{"formula": "intermediate formed during In–N scission of the InN model cluster In(OH)F(H2O)-NHIn(OH)2(H2O) by aqueous HCl", "case": "3 further explicit waters, etchant at 1 mol/L, its parts already together, a path on which the metal first binds the new group; at this point: with the bond whole and a new group other than water on the metal", "xc": "ωB97M-V/SMD//B3LYP-D4", "bond order (Wiberg) of the new In–Cl linkage": 0.62}